Benchmark for C40 TaGe2 (P6422)

Lattice constant c: calculated: r2SCAN 6.742 Å; PBEsol 6.73 Å | measured: 6.737 Å (CrSi2 type)
Density: calculated: PBEsol 11.42 g/cm³; r2SCAN 11.26 g/cm³ | measured: 11.392 g/cm³ (CrSi2 type, X-ray density); 11.28 g/cm³ (CrSi2 type, pycnometric)